compound	space group	system	functional	result	observed
Al$_4$Sb$_3$N	P-43m	-	GGA-PBE	formation energy -0.14 eV per atom	-
tetragonal rutile SnO$_2$	-	(100) surface, d$_{slab}$ = 9.7 Å	PBE+D3(BJ)	electron affinity 6.87 eV	SnO2 (rutile, P42/mnm): electron affinity = 4.5 eV (approximate, from conduction band minimum versus vacuum)